Simulation summary

At the SevenNet-0 (machine-learned potential) level, TaNb3N4 in C2 shows a polycrystalline shear modulus in the Voigt-Reuss-Hill approximation of 145.8 GPa, a polycrystalline Young's modulus (Hill) of 379.4 GPa, a highest Γ-point phonon frequency of the simulation cell of 544.3 cm-1, an alloy formation enthalpy from the I41md parent compounds NbN and TaN of -5.208 meV/atom, an isotropic Poisson ratio (VRH) of 0.301 and a v_L (polycrystal) of 7.275 km s⁻¹.
At the SevenNet-0 (machine-learned potential) level, ScGaTa2O8 in Cm shows a polycrystalline shear modulus in the Voigt-Reuss-Hill approximation of 39.03 GPa, a polycrystalline Young's modulus (Hill) of 104.5 GPa, a highest Γ-point phonon frequency of the simulation cell of 949.0 cm-1, an isotropic Poisson ratio (VRH) of 0.338, a v_L (polycrystal) of 5.007 km s⁻¹ and an aggregate shear-wave velocity V_S of 2.475 km s⁻¹.
According to PET-OMat-S (machine-learned potential), Sn2Al2FeMn in #115 has a polycrystalline shear modulus in the Voigt-Reuss-Hill approximation of 41.90 GPa, a polycrystalline Young's modulus (Hill) of 106.6 GPa, an elastic stiffness coefficient c11 of 144.9 GPa, an elastic stiffness coefficient c12 of 55.67 GPa, an elastic stiffness coefficient c13 of 34.31 GPa and an elastic stiffness coefficient c33 of 163.5 GPa.
According to MEAM (force field), CrFe2 in Fmmm (remark: not the ground state) has a polycrystalline shear modulus in the Voigt-Reuss-Hill approximation of 85.70 GPa and a polycrystalline Young's modulus (Hill) of 222.7 GPa.
At the SevenNet-l3i5 (machine-learned potential) level, Hf3ZrNi7Ge6 in R-3m shows a polycrystalline shear modulus in the Voigt-Reuss-Hill approximation of 58.82 GPa, a polycrystalline Young's modulus (Hill) of 157.8 GPa, a highest Γ-point phonon frequency of the simulation cell of 257.8 cm-1 and an alloy formation enthalpy from the Im-3m parent compounds Hf4Ni7Ge6 and Zr4Ni7Ge6 of -0.713 meV/atom.
According to PET-OMat-S (machine-learned potential), ordered CaSi0.25Ge1.75 in #160 has a polycrystalline shear modulus in the Voigt-Reuss-Hill approximation of 38.09 GPa, a polycrystalline Young's modulus (Hill) of 90.47 GPa, a highest Γ-point phonon frequency of the simulation cell of 298.7 cm-1, an alloy formation enthalpy from the R-3m parent compounds CaSi2 and CaGe2 of 4.267 meV/atom, an isotropic Poisson ratio (VRH) of 0.187 and a v_L (polycrystal) of 4.993 km s⁻¹.
According to PET-OMAD-S (machine-learned potential), ordered Sr0.125Ca0.875 in #187 has a polycrystalline shear modulus in the Voigt-Reuss-Hill approximation of 7.78 GPa, a polycrystalline Young's modulus (Hill) of 20.25 GPa, a highest Γ-point phonon frequency of the simulation cell of 149.3 cm-1, an alloy formation energy referenced to the P63/mmc phases of strontium and calcium of 7.444 meV/atom, an isotropic Poisson ratio (VRH) of 0.301 and a v_L (polycrystal) of 3.870 km s⁻¹.
According to MACE-MPA-0 (machine-learned potential), Tl3VSeS3 in R3m has a polycrystalline shear modulus in the Voigt-Reuss-Hill approximation of 10.14 GPa, a polycrystalline Young's modulus (Hill) of 26.91 GPa, a highest Γ-point phonon frequency of the simulation cell of 443.2 cm-1, an alloy formation enthalpy from the I-43m parent compounds Tl3VSe4 and Tl3VS4 of -1.903 meV/atom, an isotropic Poisson ratio (VRH) of 0.327 and a v_L (polycrystal) of 2.515 km s⁻¹.
At the PET-OMat-S (machine-learned potential) level, Co6ZrSi6 in #191 shows a polycrystalline shear modulus in the Voigt-Reuss-Hill approximation of 124.2 GPa, a polycrystalline Young's modulus (Hill) of 309.4 GPa, an elastic stiffness coefficient c11 of 349.5 GPa, an elastic stiffness coefficient c12 of 103.4 GPa, an elastic stiffness coefficient c13 of 110.7 GPa and an elastic stiffness coefficient c33 of 496.4 GPa.
At the GGA-PBEsol level, ZrCdSb2 in #156 shows a polycrystalline shear modulus in the Voigt-Reuss-Hill approximation of 12.66 GPa, a polycrystalline Young's modulus (Hill) of 34.68 GPa, an elastic stiffness coefficient c11 of 57.39 GPa, an elastic stiffness coefficient c12 of 48.13 GPa and an elastic stiffness coefficient c13 of 25.58 GPa.
At the PET-OMat-S+D3(BJ) (machine-learned potential) level, BiSbTe3 in P2/m shows a polycrystalline shear modulus in the Voigt-Reuss-Hill approximation of 16.42 GPa and a polycrystalline Young's modulus (Hill) of 42.76 GPa.
At the PET-OMAD-S (machine-learned potential) level, ordered Cd0.25Hg0.75S in #215 shows a polycrystalline shear modulus in the Voigt-Reuss-Hill approximation of 14.79 GPa, a polycrystalline Young's modulus (Hill) of 40.95 GPa, an alloy formation enthalpy from the F-43m parent compounds HgS and CdS of 2.313 meV/atom, an isotropic Poisson ratio (VRH) of 0.384, a v_L (polycrystal) of 3.365 km s⁻¹ and an aggregate shear-wave velocity V_S of 1.459 km s⁻¹.
At the PET-OMAD-S+D3(BJ) (machine-learned potential) level, ordered In0.2Ga0.4Al0.4Sb in #44 shows a polycrystalline shear modulus in the Voigt-Reuss-Hill approximation of 25.31 GPa and a polycrystalline Young's modulus (Hill) of 65.37 GPa.
At the vdW-DF2 level, cubic ScN shows a polycrystalline shear modulus in the Voigt-Reuss-Hill approximation of 139.8 GPa, a polycrystalline Young's modulus (Hill) of 331.8 GPa, an elastic stiffness coefficient c11 of 332.0 GPa, an elastic stiffness coefficient c12 of 98.71 GPa, an elastic stiffness coefficient c44 of 157.8 GPa and an isotropic Poisson ratio (VRH) of 0.187.
According to MACE-MPA-0+D3(BJ) (machine-learned potential), ordered Ba0.5Sr0.5Zr0.5Ti0.5O3 in #25 has a polycrystalline shear modulus in the Voigt-Reuss-Hill approximation of 78.48 GPa, a polycrystalline Young's modulus (Hill) of 197.5 GPa, a highest Γ-point phonon frequency of the simulation cell of 765.6 cm-1, an isotropic Poisson ratio (VRH) of 0.258, a v_L (polycrystal) of 6.594 km s⁻¹ and an aggregate shear-wave velocity V_S of 3.766 km s⁻¹.
At the PET-OMAD-S (machine-learned potential) level, ScTaInC in P-6m2 shows a polycrystalline shear modulus in the Voigt-Reuss-Hill approximation of 72.88 GPa, a polycrystalline Young's modulus (Hill) of 181.8 GPa, an elastic stiffness coefficient c11 of 221.3 GPa, an elastic stiffness coefficient c12 of 63.10 GPa, an elastic stiffness coefficient c13 of 70.23 GPa and an elastic stiffness coefficient c33 of 227.8 GPa.